Simulation summary

formula & case & method & only stable charge [e] \\
\hline
luzonite-type Ga$_{0.75}$Al$_{0.25}$As & P substitutional on As (P$_{\mathrm{As}}$), ordered phase of the alloy & hybrid DFT (HSE06) & 0.00 \\